Simulation summary

- BaMgCdPAs (Cmc21): r²SCAN volumetric mass density 4.975 g/cm³, average nearest-neighbor distance ⟨d_NN⟩ 2.771 angstrom, unit-cell parameter a 4.253 angstrom, unit-cell edge length b 17.71 angstrom, cell parameter along the c axis 6.733 angstrom, mean nearest-neighbour (NN) distance of magnesium for a coordination number of 9 3.067 angstrom
- (10-10)-oriented As2La2Pt surface (P6_3/mmc), thickness t = 3.8 Å: GGA-PBEsol ionization potential (IP) 2.84 eV